Computed values

Crystal  Symmetry  System  Method  Remark  Result
WSiC2  No. 122  (001) biaxial strain, ε∥ = +2%, ε⊥ = 0  DFT (PBEsol)  -  density of states N(E) averaged over approximately EF ± 0.2 eV 0.678 states/eV per atom; average in-plane stress (tensile positive) 9.878 GPa
TaVWC2  No. 160  in the HfVWC2 lattice  DFT (PBEsol)  -  density of states N(E) averaged over approximately EF ± 0.2 eV 0.658 states/eV per atom; unscreened plasma energy averaged over polarisation directions 5.553 eV; intraband plasma frequency ωp (E ∥ ab) 5.197 eV; c-axis unscreened plasma energy 6.205 eV; ⟨ρλ⟩ (orientational average) 7.812 10⁻¹⁶ Ω m²; resistivity–mean free path product in the basal plane 8.482 10⁻¹⁶ Ω m²
Ta4NBr  No. 99  -  DFT (LDA)  doubtful: the k-mesh, or the interpolation on it, may be too coarse  density of states N(E) averaged over approximately EF ± 0.2 eV 0.613 states/eV per atom
HfTiWSi6  No. 3  -  DFT (LDA)  -  density of states N(E) averaged over approximately EF ± 0.2 eV 0.251 states/eV per atom
IrAl  No. 221  in the NiAl lattice  PW91  doubtful  density of states N(E) averaged over approximately EF ± 0.2 eV 0.168 states/eV per atom; avg. Fermi velocity vF 5.925 10⁵ m/s
Ca2MnCuO6  No. 123  -  DFT (PBE)  -  density of states N(E) averaged over approximately EF ± 0.2 eV 0.650 states/eV per atom; spin polarisation near the Fermi level 53.49 %; largest atomic spin magnetic moment 1.964 Bohr magnetons
HfGeN2  No. 123  -  DFT (r2SCAN)  -  density of states N(E) averaged over approximately EF ± 0.2 eV 0.324 states/eV per atom; avg. Fermi velocity vF 7.302 10⁵ m/s
InC  No. 186  in the InN lattice  DFT (PBEsol)  -  density of states N(E) averaged over approximately EF ± 0.2 eV 0.760 states/eV per atom; avg. Fermi velocity vF 4.470 10⁵ m/s
PtRuNi2Si4  No. 6  -  DFT (r2SCAN)  -  density of states N(E) averaged over approximately EF ± 0.2 eV 0.267 states/eV per atom
AuCu3-type ScGa3  -  -  DFT (PBE)  -  density of states N(E) averaged over approximately EF ± 0.2 eV 0.420 states/eV per atom; avg. Fermi velocity vF 6.992 10⁵ m/s; G_Hill 35.93 GPa; aggregate Young's modulus Y (VRH) 92.62 GPa; C11 125.8 GPa; C12 46.77 GPa
Ti3Nb2CN4  No. 160  -  DFT (PBEsol)  -  density of states N(E) averaged over approximately EF ± 0.2 eV 0.364 states/eV per atom
ordered Mo0.5W0.5N  No. 123  -  DFT (PBEsol)  -  density of states N(E) averaged over approximately EF ± 0.2 eV 0.663 states/eV per atom; avg. Fermi velocity vF 5.738 10⁵ m/s
SrZrCu4Si4  No. 99  -  DFT (LDA)  -  density of states N(E) averaged over approximately EF ± 0.2 eV 0.294 states/eV per atom
Ta2WMoC4  No. 38  -  RPBE  -  density of states N(E) averaged over approximately EF ± 0.2 eV 0.627 states/eV per atom
ordered Hf0.5Zr0.5N  No. 12  uniaxially strained by -3.6% along [010], zero transverse strain  DFT (LDA)  -  density of states N(E) averaged over approximately EF ± 0.2 eV 0.290 states/eV per atom
La2AlNiO6  No. 123  (001)-plane biaxial strain: +1%  DFT (r2SCAN)  doubtful  density of states N(E) averaged over approximately EF ± 0.2 eV 0.121 states/eV per atom; spin polarisation near the Fermi level -4.68 %; largest atomic spin magnetic moment 0.622 Bohr magnetons
Y2CrN2O2  No. 187  2.5 GPa  DFT (PBE)  -  density of states N(E) averaged over approximately EF ± 0.2 eV 0.148 states/eV per atom; spin polarisation near the Fermi level 24.31 %; largest atomic spin magnetic moment 1.443 Bohr magnetons
CrTiHfN3  No. 107  [110], [001] shear strain component = +4.5%  DFT (r2SCAN)  -  density of states N(E) averaged over approximately EF ± 0.2 eV 0.359 states/eV per atom; spin polarisation near the Fermi level 1.29 %; largest atomic spin magnetic moment 2.733 Bohr magnetons
PbSi3C2Ge2  No. 35  -  DFT (PBE)  -  density of states N(E) averaged over approximately EF ± 0.2 eV 0.327 states/eV per atom
stannite copper manganese tin selenide  -  -  DFT (PBE)  -  density of states N(E) averaged over approximately EF ± 0.2 eV 0.240 states/eV per atom; spin polarisation near the Fermi level 9.53 %; largest atomic spin magnetic moment 4.439 Bohr magnetons
Ti3Nb2Ru5  No. 10  -  DFT (r2SCAN)  -  density of states N(E) averaged over approximately EF ± 0.2 eV 0.625 states/eV per atom
germanium carbide  No. 8  ε_[010] = +1.2%, uniaxial  GFN1-xTB (tight binding)  -  density of states N(E) averaged over approximately EF ± 0.2 eV 0.172 states/eV per atom; elastic strain energy 1.460 meV per atom; applied uniaxial stress (σ > 0 for tension) 2.933 GPa
NbMo4  No. 69  -  DFT (PBE)  -  density of states N(E) averaged over approximately EF ± 0.2 eV 0.545 states/eV per atom
Co2NiCu  P-6m2  -  DFT (LDA)  -  density of states N(E) averaged over approximately EF ± 0.2 eV 0.962 states/eV per atom; avg. Fermi velocity vF 3.085 10⁵ m/s; spin polarisation near the Fermi level -66.45 %; largest atomic spin magnetic moment 1.717 Bohr magnetons
Mo7W  Im-3m  -3% uniaxial strain along [001]  DFT (PBEsol)  -  density of states N(E) averaged over approximately EF ± 0.2 eV 0.565 states/eV per atom; elastic strain energy 19.48 meV per atom; applied uniaxial stress (σ > 0 for tension) -13.33 GPa
BiCuTeO  No. 129  -  DFT (LDA)  doubtful  density of states N(E) averaged over approximately EF ± 0.2 eV 0.082 states/eV per atom
Pt5PdGe2Si  Amm2  -1.5% uniaxial strain along [010]  DFT (PBEsol)  -  density of states N(E) averaged over approximately EF ± 0.2 eV 0.223 states/eV per atom; elastic strain energy 1.315 meV per atom; applied uniaxial stress (σ > 0 for tension) -1.768 GPa
TaTi3Si4  Pmmm  +2.4% biaxial strain in the (100) plane  DFT (PBEsol)  -  density of states N(E) averaged over approximately EF ± 0.2 eV 0.602 states/eV per atom
Au2AgIn2  P3m1  at 4 GPa  PBE+D3(BJ)  doubtful  density of states N(E) averaged over approximately EF ± 0.2 eV 0.346 states/eV per atom
PtTe2  P-3m1  -  rSCAN  -  density of states N(E) averaged over approximately EF ± 0.2 eV 0.395 states/eV per atom; avg. Fermi velocity vF 5.576 10⁵ m/s
tellurium  No. 221  [100], [001] shear strain component = +1.12%  PW91+SOC  -  density of states N(E) averaged over approximately EF ± 0.2 eV 0.596 states/eV per atom; avg. Fermi velocity vF 13.88 10⁵ m/s; elastic strain energy -0.001 meV per atom; shearing stress 0.026 GPa
HfMoN2  No. 187  [11-20], [1-100] shear strain component = +3%  DFT (PBE)  -  density of states N(E) averaged over approximately EF ± 0.2 eV 0.425 states/eV per atom; avg. Fermi velocity vF 4.880 10⁵ m/s